Calculated properties

cubic indium(III) nitride, (110) slab, 8.9 Å thick film by DFT (PBE) → CBM depth below vacuum 4.76 eV [expt.: InN (P63mc): electron affinity 5.8 eV (approximate value)]